First-principles data

Interstitial Mg in ceria (CeO2) in Fm-3m was studied in r2SCAN meta-GGA (remark: this charge state isn't settled), where its minimum Mg–O interatomic distance in charge state +1 equals 2.25 Å.

Within B2GP-PLYP-D3(BJ)//ωB97X-D3(BJ), the gas-phase dissociative electron attachment e⁻ + EtNH2 → NHEt⁻ + H (parent molecule: ethylamine) (remark: not checked against measurements) is found to have a thermodynamic threshold (T = 0 K) of 3.61 eV.

An F atom (bonded to Si of the surface; 0.6 Å below the adsorbate-free surface's top heavy atom) of reacted F2 (split into 2 × F (on Si)) on dried amorphous SiO2, with strained, exposed Si and 1.4 free OH per nm² (coverage 0.69 per nm²) was studied in PBEsol ΔSCF on r2SCAN+rVV10 geometries (remark: its lab check passed, but had no case like this; one small patch, and a learned potential made the glass; the surface is metastable, as it has a lower form; other products may be lower), where its F 1s binding energy (referenced to the vacuum level of the adsorbate-free surface, calibrated to one measured line) equals 692.75 eV.

Within rev-vdW-DF2, the reaction CoO(tmeda)* → Co(tmeda)* + O* on Co(0001) (tmeda: tetramethylethylenediamine) (remark: this method missed its lab check) is found to have an Ea from the adsorbed reactant of 0.08 eV.

Within HSE06 on r2SCAN geometries, an O atom (bonded to 2 In and 1 Ga; 3.90 Å from the defect) at interstitial H (charge -1; as a hydroxyl; nearest metals Zn at 2.2 Å, Zn at 2.3 Å, In at 2.5 Å, In at 2.6 Å and In at 2.7 Å) in amorphous InGaZnO4 generated with a cooling rate of 270 K/ps (remark: such values missed their lab check; a learned potential made the glass; metals trap two of the electrons, and in HSE06 such forms are almost never as stable as charge +1; includes a lasting rearrangement of the glass) is found to have an electric quadrupole coupling constant C_Q of the O-17 nucleus of 5.49 MHz.

A defect pair of C at an interstitial site and substitutional In (C_i–In_Si) in diamond cubic Si (charge 0, spin 1/2, about Cs symmetry, nucleus: C with 3 Si at 1.80 to 1.83 Å, part of the defect and with the most spin) was studied in PBEsol on HSE06 geometries (remark: sensitive to the k-mesh), where its Voronoi atomic spin population ρ equals 0.208 electrons.

An O atom (in a molecule with no bond to the surface; bonded to C; accepting 2 H bonds from O) of intact adsorbed HCOOH on hydroxylated α-Al2O3(0001) (15.3 bridging OH/nm²) (coverage 0.73 per nm²) was studied in r2SCAN ΔSCF on r2SCAN+rVV10 geometries (remark: not checked against measurements), where its ΔEB(O 1s) relative to C-bonded O in HCOOH gas equals -1.95 eV, its initial-state term of ΔEB(O 1s) relative to O attached to C in HCOOH gas equals -0.66 eV and its electronic relaxation part of the oxygen 1s XPS shift, referenced to O attached to C in HCOOH vapour equals -1.29 eV.

Within ωB97M-V/SMD//B3LYP-D4 with 12 explicit outer waters, CH6N⁺ in aqueous solution (singlet; ligand, in any protonation state: methylamine) is found to have a mean total intrinsic atomic orbital (IAO) charge of the outer-shell waters of 0.17 e.

the gas-phase reaction Si(NHtBu)4 → Si(NH2)(NHtBu)3 + Me2C=CH2 was studied in r2SCAN-D4//PBE0-D3(BJ) (remark: not checked against measurements), where its ΔH^‡(298 K), single step equals 267.7 kJ mol⁻¹.

An O atom (bonded to 2 In and 1 Ga; to 2 In and 2 Ga without the defect; 2.64 Å from the defect) at an O vacancy (charge 0; the missing O was bonded to 4 In; nearest metals In at 1.7 Å, In at 2.1 Å, In at 2.5 Å, In at 2.6 Å and Ga at 3.8 Å) in a-In-Ga-O (cation ratio In:Ga = 1:1) was studied in LAK on r2SCAN geometries (remark: such values missed their lab check; a learned potential made the glass; includes a lasting rearrangement of the glass; the sign means little, as η is near 1), where its electric quadrupole coupling constant C_Q of the O-17 nucleus equals -1.27 MHz.

interstitial H near the interface of orthorhombic Hf0.5Zr0.5O2(100) on amorphous SiO2 (2.7 Å into the amorphous SiO2 from interface 2, bonded to 1 O at charge +1, bonded to 1 Si + 1 Zr at charge -1) was studied in HSE06 hybrid DFT (remark: one site in one model; one charge is only metastable; its depth differs with its charge; this method missed its lab check; includes rebonding), where its configuration-coordinate difference ΔQ between the +1 and 0 charge states equals 10.1 amu^½ Å.

A Ga atom (bonded to 4 O; 3.88 Å from the defect) at an O vacancy holding two H (charge 0; as two H on metals; the missing O was bonded to 2 In and 2 Zn; nearest metals Zn at 1.8 Å, In at 2.2 Å, In at 2.4 Å, Zn at 3.0 Å and Ga at 3.4 Å) in In-Ga-Zn oxide (amorphous, 1:1:2 metal atomic ratio) was studied in LAK on r2SCAN geometries (remark: such values missed their lab check; a learned potential made the glass), where its ⁷¹Ga quadrupolar coupling constant C_Q equals 21.4 MHz.

Within ωB97M-V//r2SCAN+rVV10 with a CCSD(T) cluster correction, the reaction N-H* + SiMe3(NEt2) → N-SiMe3* + HNEt2 (first ligand exchange) on β-Si3N4(0001) with 6.0 NH2 and 6.0 NH per nm² (1.50 nm² cell) (remark: not checked against measurements; the by-product is still bonded) is found to have a reaction energy from separated reactants to adsorbed products, before desorption of 0.97 eV.

Within HISS + transition-state theory with a kT/h prefactor, a N3≡Si• dangling bond near the Si3N4/GaN polar-face interfaces (5.1 Å into the amorphous Si3N4 from interface 2, the N face, (000-1), of GaN against Si3N4, total charge 0, reaction: Si-H → bare Si + H on a nearby anion) (remark: one path at one site in one model; more than one step, with one saddle converged; not checked against measurements) is found to have a common logarithm of the forward rate coefficient in s⁻¹, with zero-point correction, at 125 °C of -15.6, a common logarithm of the forward rate coefficient in s⁻¹, with zero-point correction, at 400 °C of -3.7, a log10 of the reverse-reaction rate per second with zero-point vibrational energy correction, 125 °C of 5.6 and a log10 of the reverse-reaction rate per second with zero-point vibrational energy correction, 400 °C of 8.8.

Dissolved Al in V2N in P-31m (rich limits set by the pure elements or spontaneous vacancies, ignoring other compounds) was studied in RPBE on r2SCAN geometries (remark: not checked against measurements), where its V-rich equilibrium activation enthalpy of interstitial diffusion, with its most stable site as the zero of energy equals 5.44 eV and its N-rich equilibrium activation enthalpy of interstitial diffusion, with its most stable site as the zero of energy equals 6.71 eV.

Within HSE06 hybrid DFT, Hf-site Ru (RuHf) in monoclinic HfO2 (in its lowest form at each charge) (remark: the supercell may bias an open shell's anisotropy; not checked against measurements) is found to have a (+1/0) charge transition level above the VBM at -1.5% hydrostatic volume change of 1.790 eV, a (+1/0) charge transition level above the VBM at +1.5% hydrostatic volume change of 1.789 eV, a CTL (+1/0) referenced to the valence band edge, -2% in-plane biaxial strain on (001) of 1.927 eV, a CTL (+1/0) referenced to the valence band edge, +2% in-plane biaxial strain on (001) of 1.716 eV, a (+1/0) charge transition level above the VBM at -1% strain under uniaxial stress along [100] of 1.814 eV and a (+1/0) charge transition level above the VBM at +1% strain under uniaxial stress along [100] of 1.743 eV.

Within r2SCAN meta-GGA, interstitial F next to interstitial H in bixbyite In2O3 in Ia-3 (charge 0, C1 symmetry, local vibrational mode: the 4th highest of 6, mostly of atoms other than the defect's H and F) (remark: its lab check passed, but had no case like this) is found to have a harmonic vibrational frequency of 689 1/cm and a harmonic vibrational frequency with ¹⁸O substituted for ¹⁶O at an O site 2.44 Å from the defect F atom of 664 1/cm.

Within r2SCAN-D4//ωB97X-D3(BJ), gaseous NI2 (name: nitrogen diiodide) (remark: not checked against measurements; a ground state's spin is unsure) is found to have an IP_ad of 8.80 eV.

Within r2SCAN+rVV10, individual Ir atom on a free-standing 1H-MoTe2 membrane with a single-atom Mo vacancy (at the transition state for passing through) is found to have a distance from the sheet's mid-plane of 1.86 Å, a Bader partial charge of iridium of -0.42 e, a Hirshfeld-partitioned spin magnetization on Ir of 0.41 μB, a total spin moment of the cell of 1 μB, a nearest-neighbor Ir–Te distance of 2.45 Å and a deformation energy, E_def, of the 2D sheet of 1.16 eV.

Within RPBE ΔSCF on r2SCAN+rVV10 geometries, an O atom (bonded to H and C, and to Ti of the surface) of intact adsorbed CF3COOH on clean TiN(100) surface (coverage 0.86 per nm²) (remark: not checked against measurements; at best metastable, as a reacted form is lower) is found to have an O 1s core-electron binding energy shift (ΔCEBE) from the O with bonded neighbours H and C in CF3COOH vapour, once the pre-adsorption work function is added to the surface value of -4.99 eV.

Nb3Si in I-4 (r2SCAN structure) was studied in LAK + Boltzmann transport with a constant relaxation time (remark: the same calculation in r2SCAN missed its lab check on Hall coefficients for a constant mean free path; a component's sign depends on the scattering that is assumed), where its ordinary Hall coefficient R0 at 295 K in a weak field parallel to a (negative for electron-like carriers) equals -4.48 ×10⁻¹⁰ m³/C, its ordinary weak-field Hall coefficient at 295 K with the field along the c axis (negative for electron-like carriers) equals 6.78 ×10⁻¹⁰ m³/C and its orientation-averaged normal Hall coefficient at 295 K (low field, negative for n-type conduction) equals -0.729 ×10⁻¹⁰ m³/C.

Within harmonic transition-state theory on optB88-vdW//rev-vdW-DF2, the reaction Ir(MeCp)(chd)* + O* → Ir(cyclo[CH2CHCHCHCHCH])(MeCp)* + OH* on Ir(111) precovered with 5.0 O per nm² (1.61 nm² cell, chd: 1,3-cyclohexadiene) (remark: the same calculation in rev-vdW-DF2 missed its lab check on clean surfaces' barriers; may be too fast, as any rise to the separated fragments isn't counted) is found to have a log10 of the forward rate coefficient in s⁻¹ per surface site at 200 °C, for unit coverages of the reactants of 2.9, a log10 of the forward rate coefficient in s⁻¹ per surface site at 300 °C, for unit coverages of the reactants of 4.8 and a log10 of the forward rate coefficient in s⁻¹ per surface site at 400 °C, for unit coverages of the reactants of 6.1.

Within B2GP-PLYP-D3(BJ)//ωB97X-D3(BJ), the vapor-phase elimination of atomic Br from SiClBrI2 to give SiClI2 (remark: not checked against measurements) is found to have an energy required to break the bond at T = 0 K of 3.63 eV.

Al(CH3CH(CH2)CH3)2Br adsorbed on the Al-terminated Al3Ti(110) surface was studied in rev-vdW-DF2 (remark: some starts fell apart, so it may be short-lived), where its shortest bond from adsorbate Al to surface Al equals 2.67 Å, its nearest surface Ti distance from adsorbate Al equals 2.86 Å, its nearest surface Al distance from adsorbate Br equals 2.53 Å, its nearest surface Al distance from adsorbate C equals 2.30 Å, its intra-adsorbate Al–Br bond length equals 2.64 Å and its length of the longest Al-C bond within the adsorbed species equals 2.20 Å.

one extra Mo atom in carbon-doped silicon oxide (SiCOH) with a 1:3 methyl-to-Si ratio (charge +1, Fermi level at mid-gap, mean over cells' lowest sites) was studied in r2SCAN meta-GGA (remark: not checked against measurements; the glass is a bond-switching model), where its formation energy with μ_Mo = E(bulk Mo) equals 4.46 eV and its solution energy referenced to the isolated Mo atom equals -1.15 eV.

one Rh atom on free-standing monolayer 1H-MoS2 with two neighbouring empty S columns (where it lands, in a periodic sheet of 77 atoms) was studied in r2SCAN+rVV10, where its highest occupied molecular orbital (HOMO) energy with respect to the vacuum on the atom's side of the sheet equals -5.65 eV and its E_LUMO − E_vac (atom side) equals -5.11 eV.

the aqueous oxidation of the Ge-Ge bond of GeH2(GeH3)-GeH3 (a cluster model of germanium) by H2O2 with F⁻ (3 further explicit waters, etchant at 1 mol/L, its parts already together, one-step oxidation) was studied in ωB97M-V/C-PCM//B3LYP-D4 (remark: this method missed its lab check; probably too high, as this functional overestimates saddles with a long O-O bond; ωB97M-V's barriers for Ge and SiGe are far above those from measured etch rates), where its Gibbs free energy of activation ΔG‡ at 25 °C for the greatest climb from the reactants or any previously reached minimum equals 182.5 kJ mol⁻¹ and its log10 k (Eyring, per bond, k in s⁻¹, 25 °C, 1 M preassociated etchant) equals -19.2.

Within harmonic transition-state theory on optB88-vdW//rev-vdW-DF2, the reaction SiHBr3* → SiHBr2* + Br* on Si-terminated NbSi2(10-12) (remark: the same calculation in rev-vdW-DF2 missed its lab check on barriers; a lower path, on which other bonds change too, may exist; further bonds break past the saddle) is found to have a decadic logarithm of the forward rate coefficient in s⁻¹ at 200 °C of 9.0, a decadic logarithm of the forward rate coefficient in s⁻¹ at 300 °C of 9.5, a decadic logarithm of the forward rate coefficient in s⁻¹ at 400 °C of 9.9, a log10 kb (s⁻¹ per site, unit coverages) at 300 °C of -0.3 and a log10 of the reactive sticking coefficient at 300 °C of -2.5.

Within r2SCAN+rVV10 with HSE06 band edges, Ge-site Rh (RhGe) in rhombohedral GeTe (in the growth that favours it most, with chemical potentials relative to the elements of -1.58 eV for Rh and -0.08 eV for Ge) (remark: a lower state may be missing; not checked against measurements) is found to have a ΔEf(q = 0) with the Fermi energy at the VBM of 1.90 eV.

Within RPBE//rev-vdW-DF2, the Al3Ta (211) surface in I4/mmm, tetragonal (outer planes as cut: Al/Al/Ta/Al at depths of 0.0/0.4/0.8/1.3 Å, axes: 3.8 × 3.8 × 8.6 Å) (remark: not checked against measurements) is found to have a specific surface energy (at mid-range chemical potentials) of 1.95 J/m2.

the AlF2 + NH2 dissociation channel of the isolated AlF2(NH2) molecule was studied in PBE0-D3(BJ)//ωB97X-D3(BJ) (remark: not checked against measurements), where its energy required to break the bond at T = 0 K equals 4.40 eV.

Within DD-RSH-CAM, substitutional Si (SiC) in diamond (C) is found to have a minimum Si–C interatomic distance in charge state 0 of 1.73 Å and a Si off-site displacement, q = 0 of 0.00 Å.